First-principles data

crystal, space group, method, calculated mismatch between the optical gap and 2.1 eV [eV]
Ba4O3(OH)2, P-3m1, derived from G0W0 with the Bethe-Salpeter equation (from r²SCAN), 1.65
cubic double perovskite Ba2CaMoO6, -, derived from G0W0 with the Bethe-Salpeter equation (from r²SCAN), 0.86